[HSE06] La4PtPS2 [P2/m, no. 10]: ΔH_f = -1.90 eV/atom